First-principles data

Q: What does DFT (r2SCAN) give for MgNi2P (space group Pnma)?
A: The resistivity times mean free path along worst axis is 40.1 ×10⁻¹⁶ Ω m².

Q: What does DFT (r2SCAN) give for the Fe-Co-Ni compound FeCo4Ni7 (space group P-1) (remark: metallic, and in good metals electrons carry most of the heat)?
A: The bulk over shear modulus is 2.07, the longitudinal sound speed is 6.24 km/s, the transverse sound speed is 3.38 km/s, the mean sound speed is 3.77 km/s, the Debye temperature is 510 K and the minimum lattice thermal conductivity is 1.5 W/(m K).